Relaxed structures from a DFT study of AlI3 adsorbed on Al/Rh-terminated RhAl(110) precovered with 11.9 F per nm²

They can include metastable forms and reference structures, such as a clean host or a free molecule. Learned potentials proposed many of the starting structures, and made any amorphous part.

A slab (Al33F12I3Rh32), relaxed in rev-vdW-DF2 with the first 32 atoms held:
80
Lattice="10.3569 0 0 -3.4523 9.7646 0 0 0 25" pbc="T T F"
Rh 0.863 1.221 6
Al 3.452 1.221 6
Rh 6.042 1.221 6
Al 8.631 1.221 6
Al 0 3.662 6
Rh 2.589 3.662 6
Al 5.178 3.662 6
Rh 7.768 3.662 6
Rh -0.863 6.103 6
Al 1.726 6.103 6
Rh 4.315 6.103 6
Al 6.905 6.103 6
Al -1.726 8.544 6
Rh 0.863 8.544 6
Al 3.452 8.544 6
Rh 6.042 8.544 6
Al 0 0 8.114
Rh 2.589 0 8.114
Al 5.178 0 8.114
Rh 7.768 0 8.114
Rh -0.863 2.441 8.114
Al 1.726 2.441 8.114
Rh 4.315 2.441 8.114
Al 6.905 2.441 8.114
Al -1.726 4.882 8.114
Rh 0.863 4.882 8.114
Al 3.452 4.882 8.114
Rh 6.042 4.882 8.114
Rh -2.589 7.324 8.114
Al 0 7.324 8.114
Rh 2.589 7.324 8.114
Al 5.179 7.324 8.114
Rh 6.055 1.196 10.141
Rh 7.752 3.68 10.133
Al 3.45 1.204 10.242
Al 8.613 1.244 10.23
Rh 2.609 3.641 10.221
Al 5.199 3.639 10.202
Al -0.024 3.705 10.176
Rh 4.29 6.093 10.235
Al 6.929 6.12 10.203
Rh -0.874 6.154 10.179
Rh 0.877 8.519 10.167
Al 3.447 8.529 10.244
Rh 0.866 1.221 10.273
Al 1.72 6.088 10.25
Al -1.721 8.563 10.276
Rh 6.028 8.56 10.252
Rh 4.473 2.356 12.141
Rh 9.394 2.568 12.091
Rh 0.828 4.832 12.147
Rh 6.074 4.887 12.063
Rh 7.702 0.142 12.241
Rh 7.705 7.36 12.2
Rh 2.485 7.324 12.333
Rh -0.704 9.685 12.304
Al 1.802 9.739 12.282
Al 5.013 7.345 12.397
Al 1.839 2.414 12.468
Al 3.373 4.811 12.512
Al -0.101 7.208 12.492
Al 0.122 0.133 12.595
F 7.875 4.53 13.347
F 0.706 1.692 13.701
F 2.716 3.435 13.73
F 4.534 5.187 13.771
F 6.027 7.278 13.807
F 5.86 9.734 13.915
Al 7.28 1.863 13.996
F -1.013 6.533 13.968
F 5.845 2.79 14.097
F 0.199 4.349 14.404
Al -1.434 4.729 14.716
I 3.129 0.255 15.05
F 8.447 2.808 14.952
I 2.579 7.113 15.069
F 6.767 0.729 15.389
Al 2.032 9.44 16.016
F 8.395 5.263 16.186
I 1.981 9.557 18.477

A slab (Al33F12I3Rh32), relaxed in rev-vdW-DF2 with the first 32 atoms held:
80
Lattice="10.3569 0 0 -3.4523 9.7646 0 0 0 25" pbc="T T F"
Rh 0.863 1.221 6
Al 3.452 1.221 6
Rh 6.042 1.221 6
Al 8.631 1.221 6
Al 0 3.662 6
Rh 2.589 3.662 6
Al 5.178 3.662 6
Rh 7.768 3.662 6
Rh -0.863 6.103 6
Al 1.726 6.103 6
Rh 4.315 6.103 6
Al 6.905 6.103 6
Al -1.726 8.544 6
Rh 0.863 8.544 6
Al 3.452 8.544 6
Rh 6.042 8.544 6
Al 0 0 8.114
Rh 2.589 0 8.114
Al 5.178 0 8.114
Rh 7.768 0 8.114
Rh -0.863 2.441 8.114
Al 1.726 2.441 8.114
Rh 4.315 2.441 8.114
Al 6.905 2.441 8.114
Al -1.726 4.882 8.114
Rh 0.863 4.882 8.114
Al 3.452 4.882 8.114
Rh 6.042 4.882 8.114
Rh -2.589 7.324 8.114
Al 0 7.324 8.114
Rh 2.589 7.324 8.114
Al 5.179 7.324 8.114
Rh 5.996 1.232 10.159
Al 8.611 1.228 10.169
Rh 2.608 3.639 10.244
Al -0.036 3.673 10.16
Rh 7.728 3.666 10.172
Rh -0.832 6.118 10.165
Al 1.731 6.095 10.206
Rh 4.334 6.097 10.227
Al 6.942 6.091 10.194
Al -1.715 8.546 10.237
Rh 0.853 8.563 10.177
Al 3.444 8.55 10.226
Rh 6.037 8.551 10.222
Rh 0.886 1.211 10.253
Al 3.47 1.22 10.314
Al 5.197 3.654 10.257
Rh 7.624 0.169 12.109
Rh 9.365 2.514 12.052
Rh 0.805 4.806 12.082
Rh 7.749 7.303 12.138
Rh 6.051 4.977 12.16
Rh 2.472 7.365 12.151
Rh -0.778 9.636 12.336
Rh 4.502 2.436 12.355
Al 3.476 4.817 12.415
Al 1.806 2.216 12.543
Al -0.026 7.216 12.523
Al 6.906 9.726 12.459
Al 5.119 7.56 12.588
Al 1.735 9.724 12.608
Al 6.982 2.591 13.081
F 0.281 1.375 13.595
F -0.735 4.156 13.694
F 1.761 3.42 13.778
F 2.843 5.71 13.775
F 5.858 8.911 13.755
F 5.178 6.387 13.858
F 7.267 4.193 14.036
F -0.174 6.475 14.189
F 7.733 6.661 14.293
F 7.507 1.601 14.384
F 2.044 9.503 14.493
Al -1.626 5.305 14.659
I 4.521 3 15.12
I -1.171 9.426 15.128
Al 4.62 0.51 15.804
F -1.498 5.011 16.278
I 5.415 0.007 18.068

A slab (Al33F12I3Rh32), relaxed in rev-vdW-DF2 with the first 32 atoms held:
80
Lattice="10.3569 0 0 -3.4523 9.7646 0 0 0 25" pbc="T T F"
Rh 0.863 1.221 6
Al 3.452 1.221 6
Rh 6.042 1.221 6
Al 8.631 1.221 6
Al 0 3.662 6
Rh 2.589 3.662 6
Al 5.178 3.662 6
Rh 7.768 3.662 6
Rh -0.863 6.103 6
Al 1.726 6.103 6
Rh 4.315 6.103 6
Al 6.905 6.103 6
Al -1.726 8.544 6
Rh 0.863 8.544 6
Al 3.452 8.544 6
Rh 6.042 8.544 6
Al 0 0 8.114
Rh 2.589 0 8.114
Al 5.178 0 8.114
Rh 7.768 0 8.114
Rh -0.863 2.441 8.114
Al 1.726 2.441 8.114
Rh 4.315 2.441 8.114
Al 6.905 2.441 8.114
Al -1.726 4.882 8.114
Rh 0.863 4.882 8.114
Al 3.452 4.882 8.114
Rh 6.042 4.882 8.114
Rh -2.589 7.324 8.114
Al 0 7.324 8.114
Rh 2.589 7.324 8.114
Al 5.179 7.324 8.114
Rh 4.307 6.123 10.13
Rh 0.889 1.204 10.189
Rh 6.025 1.233 10.208
Al 8.641 1.249 10.205
Rh 2.587 3.643 10.216
Al -0.037 3.652 10.22
Al 5.168 3.674 10.234
Rh 7.724 3.65 10.229
Rh -0.833 6.101 10.193
Al 1.731 6.101 10.204
Al 6.93 6.095 10.191
Al -1.733 8.514 10.246
Rh 0.847 8.549 10.225
Al 3.474 8.562 10.206
Rh 6.041 8.552 10.176
Al 3.453 1.211 10.285
Rh 7.766 0.064 12.127
Rh 0.904 4.819 12.113
Rh 5.848 5.115 12.131
Rh 2.716 7.3 12.1
Rh -0.747 2.379 12.159
Rh 7.625 7.297 12.178
Rh 4.363 2.475 12.288
Rh -0.886 9.67 12.298
Al -3.438 9.737 12.386
Al 5.178 0.015 12.459
Al 3.451 4.886 12.467
Al 1.812 2.334 12.608
Al 6.914 2.697 12.634
Al -0.071 7.28 12.578
Al 5.113 7.443 13.157
F -0.525 5.779 13.628
F 1.212 7.451 13.777
F 7.344 1.553 13.876
F 7.003 4.128 13.871
F 2.446 4.902 13.884
F 6.033 9.009 13.854
F -1.081 3.453 14.069
F 1.351 2.417 14.232
F 7.628 6.457 14.285
F 2.054 9.654 14.294
Al 8.497 4.939 14.608
F 4.615 6.911 14.672
I -1.224 9.196 15.034
I 4.408 2.883 15.078
Al 4.55 0.395 15.678
F -1.712 4.936 16.254
I 1.97 9.503 17.87

A slab (Al33F12I3Rh32), relaxed in rev-vdW-DF2 with the first 32 atoms held:
80
Lattice="10.3569 0 0 -3.4523 9.7646 0 0 0 25" pbc="T T F"
Rh 0.863 1.221 6
Al 3.452 1.221 6
Rh 6.042 1.221 6
Al 8.631 1.221 6
Al 0 3.662 6
Rh 2.589 3.662 6
Al 5.178 3.662 6
Rh 7.768 3.662 6
Rh -0.863 6.103 6
Al 1.726 6.103 6
Rh 4.315 6.103 6
Al 6.905 6.103 6
Al -1.726 8.544 6
Rh 0.863 8.544 6
Al 3.452 8.544 6
Rh 6.042 8.544 6
Al 0 0 8.114
Rh 2.589 0 8.114
Al 5.178 0 8.114
Rh 7.768 0 8.114
Rh -0.863 2.441 8.114
Al 1.726 2.441 8.114
Rh 4.315 2.441 8.114
Al 6.905 2.441 8.114
Al -1.726 4.882 8.114
Rh 0.863 4.882 8.114
Al 3.452 4.882 8.114
Rh 6.042 4.882 8.114
Rh -2.589 7.324 8.114
Al 0 7.324 8.114
Rh 2.589 7.324 8.114
Al 5.179 7.324 8.114
Rh 6.042 1.2 10.141
Rh 7.753 3.658 10.139
Rh 0.842 1.232 10.19
Al 3.43 1.241 10.201
Al 8.645 1.233 10.249
Al 5.168 3.637 10.245
Al -0.009 3.671 10.202
Rh 2.601 3.673 10.205
Rh -0.882 6.101 10.169
Rh 4.368 6.088 10.193
Al -1.714 8.541 10.207
Rh 0.881 8.531 10.195
Al 3.471 8.557 10.22
Rh 6.027 8.557 10.239
Al 1.686 6.087 10.258
Al 6.942 6.091 10.296
Rh 2.593 0.03 12.089
Rh 4.408 2.251 12.194
Rh 9.416 2.586 12.164
Rh 0.921 4.691 12.22
Rh 2.631 7.266 12.151
Rh -2.6 7.451 12.171
Rh 7.683 0.103 12.277
Al 6.891 2.479 12.273
Rh 6.043 4.836 12.258
Al 3.508 4.831 12.385
Al 0.014 0.253 12.543
Al 5.239 7.326 12.452
Al 1.711 9.616 12.508
Al 0.671 7.131 13.603
F -1.054 7.14 13.685
F 0.685 1.721 13.82
Al 1.961 3.034 13.93
F 6.98 8.922 13.904
F -0.67 4.58 13.99
F 4.566 7.195 14.042
F 3.217 4.434 14.144
F 0.922 8.884 14.122
F 3.227 1.906 14.233
I 6.379 4.695 14.949
I 7.549 0.314 15.046
F 0.905 6.201 15.122
F 1.289 3.62 15.527
Al -0.118 4.712 15.633
F 9.231 3.14 16.014
Al 7.543 2.678 16.117
F -0.702 5.45 16.997
I 6.716 2.487 18.438

A slab (Al33F12I3Rh32), relaxed in rev-vdW-DF2 with the first 32 atoms held:
80
Lattice="10.3569 0 0 -3.4523 9.7646 0 0 0 25" pbc="T T F"
Rh 0.863 1.221 6
Al 3.452 1.221 6
Rh 6.042 1.221 6
Al 8.631 1.221 6
Al 0 3.662 6
Rh 2.589 3.662 6
Al 5.178 3.662 6
Rh 7.768 3.662 6
Rh -0.863 6.103 6
Al 1.726 6.103 6
Rh 4.315 6.103 6
Al 6.905 6.103 6
Al -1.726 8.544 6
Rh 0.863 8.544 6
Al 3.452 8.544 6
Rh 6.042 8.544 6
Al 0 0 8.114
Rh 2.589 0 8.114
Al 5.178 0 8.114
Rh 7.768 0 8.114
Rh -0.863 2.441 8.114
Al 1.726 2.441 8.114
Rh 4.315 2.441 8.114
Al 6.905 2.441 8.114
Al -1.726 4.882 8.114
Rh 0.863 4.882 8.114
Al 3.452 4.882 8.114
Rh 6.042 4.882 8.114
Rh -2.589 7.324 8.114
Al 0 7.324 8.114
Rh 2.589 7.324 8.114
Al 5.179 7.324 8.114
Rh 7.757 3.663 10.145
Al 3.409 1.189 10.227
Rh 6.004 1.229 10.168
Al 8.593 1.238 10.174
Rh 2.619 3.633 10.244
Rh -0.833 6.107 10.184
Al 1.753 6.093 10.154
Rh 4.358 6.068 10.232
Al 6.94 6.1 10.175
Al -1.723 8.542 10.229
Rh 0.859 8.534 10.187
Al 3.47 8.556 10.193
Rh 6.046 8.565 10.227
Rh 0.826 1.253 10.252
Al 5.204 3.636 10.289
Al -0.026 3.694 10.262
Rh 7.662 0.098 12.118
Rh 9.291 2.504 12.124
Rh 0.873 4.979 12.145
Rh -2.562 7.272 12.129
Rh 2.667 7.286 12.069
Rh 4.356 2.33 12.231
Rh 6.204 4.899 12.15
Rh -0.868 9.674 12.249
Al 1.695 9.738 12.389
Al 1.52 2.445 12.527
Al 5.229 7.442 12.496
Al -3.436 9.736 12.501
Al 3.723 4.87 12.645
Al -0.01 7.322 12.777
F 0.267 1.388 13.683
F 1.44 8.293 13.684
F 2.683 2.683 13.807
F 7.778 4.936 13.782
F 2.475 5.153 13.832
F 4.756 6.252 13.765
F 5.921 8.741 13.752
F 7.71 2.199 13.898
Al -0.859 4.791 13.926
Al 6.008 2.396 14.071
F -0.505 6.52 14.388
F 5.501 3.676 15.021
I -1.041 9.591 15.093
F 5.705 0.977 15.2
F -0.384 3.833 15.197
Al 4.742 0.054 16.418
I 2.506 7.687 16.799
I 4.123 1.572 18.274

A slab (Al33F12I3Rh32), relaxed in rev-vdW-DF2 with the first 32 atoms held:
80
Lattice="10.3569 0 0 -3.4523 9.7646 0 0 0 25" pbc="T T F"
Rh 0.863 1.221 6
Al 3.452 1.221 6
Rh 6.042 1.221 6
Al 8.631 1.221 6
Al 0 3.662 6
Rh 2.589 3.662 6
Al 5.178 3.662 6
Rh 7.768 3.662 6
Rh -0.863 6.103 6
Al 1.726 6.103 6
Rh 4.315 6.103 6
Al 6.905 6.103 6
Al -1.726 8.544 6
Rh 0.863 8.544 6
Al 3.452 8.544 6
Rh 6.042 8.544 6
Al 0 0 8.114
Rh 2.589 0 8.114
Al 5.178 0 8.114
Rh 7.768 0 8.114
Rh -0.863 2.441 8.114
Al 1.726 2.441 8.114
Rh 4.315 2.441 8.114
Al 6.905 2.441 8.114
Al -1.726 4.882 8.114
Rh 0.863 4.882 8.114
Al 3.452 4.882 8.114
Rh 6.042 4.882 8.114
Rh -2.589 7.324 8.114
Al 0 7.324 8.114
Rh 2.589 7.324 8.114
Al 5.179 7.324 8.114
Rh 0.857 1.203 10.184
Rh 6.029 1.232 10.162
Al 8.63 1.234 10.238
Al 0.03 3.642 10.227
Al 5.179 3.633 10.23
Rh 2.596 3.675 10.193
Rh 7.742 3.667 10.193
Rh -0.868 6.086 10.173
Al 1.701 6.146 10.237
Rh 4.319 6.084 10.15
Al 6.928 6.133 10.229
Al -1.679 8.545 10.236
Al 3.453 8.524 10.215
Rh 6.046 8.542 10.212
Rh 0.877 8.567 10.203
Al 3.433 1.259 10.291
Rh 7.607 0.048 12.136
Rh 0.81 4.962 12.119
Rh 2.494 0.084 12.184
Rh -0.859 2.481 12.16
Rh 6.045 4.909 12.239
Rh 2.702 7.263 12.24
Rh -2.538 7.385 12.179
Rh 4.533 2.385 12.301
Al 3.494 4.779 12.366
Al 8.58 4.903 12.433
Al 5.203 7.245 12.352
Al 1.675 9.662 12.495
Al 10.222 0.001 12.642
Al 6.982 2.466 12.645
F 2.327 4.212 13.549
F 5.684 8.459 13.632
F 0.436 6.472 13.759
F 0.72 9.178 13.853
F 2.228 1.436 13.97
F 7.7 2.309 14.2
F -1.592 5.113 14.275
F -0.029 0.513 14.44
F 0.064 3.131 14.378
F -1.846 7.779 14.398
Al 5.572 5.22 14.659
I 3.349 6.922 14.925
Al 0.95 1.853 15.023
Al -0.799 6.553 14.955
I 4.669 2.749 15.06
F -0.173 6.56 16.477
F 1.292 1.843 16.632
I 6.769 5.913 16.77

A slab (Al32F12Rh32), relaxed in rev-vdW-DF2 with the first 32 atoms held:
76
Lattice="10.3569 0 0 -3.4523 9.7646 0 0 0 25" pbc="T T F"
Rh 0.863 1.221 6
Al 3.452 1.221 6
Rh 6.042 1.221 6
Al 8.631 1.221 6
Al 0 3.662 6
Rh 2.589 3.662 6
Al 5.178 3.662 6
Rh 7.768 3.662 6
Rh -0.863 6.103 6
Al 1.726 6.103 6
Rh 4.315 6.103 6
Al 6.905 6.103 6
Al -1.726 8.544 6
Rh 0.863 8.544 6
Al 3.452 8.544 6
Rh 6.042 8.544 6
Al 0 0 8.114
Rh 2.589 0 8.114
Al 5.178 0 8.114
Rh 7.768 0 8.114
Rh -0.863 2.441 8.114
Al 1.726 2.441 8.114
Rh 4.315 2.441 8.114
Al 6.905 2.441 8.114
Al -1.726 4.882 8.114
Rh 0.863 4.882 8.114
Al 3.452 4.882 8.114
Rh 6.042 4.882 8.114
Rh -2.589 7.324 8.114
Al 0 7.324 8.114
Rh 2.589 7.324 8.114
Al 5.179 7.324 8.114
Rh 6.044 1.218 10.121
Rh 0.884 8.535 10.148
Rh 0.88 1.213 10.23
Al 3.48 1.208 10.207
Al 8.633 1.246 10.208
Rh 2.621 3.641 10.243
Al -0.042 3.677 10.169
Al 5.196 3.674 10.237
Rh 7.72 3.666 10.202
Rh -0.855 6.118 10.17
Al 1.726 6.078 10.218
Rh 4.32 6.103 10.246
Al 6.923 6.094 10.217
Al -1.731 8.535 10.204
Al 3.441 8.557 10.249
Rh 6.019 8.563 10.234
Rh -0.842 2.483 12.13
Rh 0.839 4.761 12.105
Rh 7.741 7.333 12.141
Rh -0.692 9.631 12.132
Rh 7.595 0.193 12.156
Rh 4.597 2.28 12.164
Rh 6.001 4.964 12.199
Rh 2.449 7.376 12.173
Al 0.033 0.053 12.501
Al 1.816 2.31 12.484
Al 3.469 4.687 12.556
Al -0.045 7.215 12.556
Al 5.114 7.63 12.611
Al 1.733 9.68 12.952
Al 6.995 2.614 13.062
F 1.08 1.065 13.727
F 2.874 3.145 13.722
F 2.747 5.699 13.779
F 5.124 6.408 13.834
F 5.957 8.958 13.781
F -0.602 4.13 13.864
F 7.313 4.162 14.021
F -0.203 6.546 14.232
F 7.727 6.627 14.245
F 7.368 1.552 14.353
F 1.389 9.596 14.594
Al -1.587 5.325 14.711
F -1.547 5.054 16.331
